Calculated properties

[Fe(C₂H₇O₇P₂)(OH)(H₂O)₄]⁺ dissolved in water (octahedral, sextet, ligand bound by 1 phosphoryl O, protonated at alcohol O and phosphoryl O ×3; ligand, in any protonation state: 1-hydroxyethane-1,1-diphosphonate) was studied in B3LYP-D4/C-PCM with no outer waters, where its bond length from Fe to the ligand's phosphoryl O equals 1.910 Å, its Fe–OH bond length equals 1.899 Å, its length of the shortest Fe–OH₂ bond equals 2.086 Å and its d_max(Fe–OH2) equals 2.139 Å.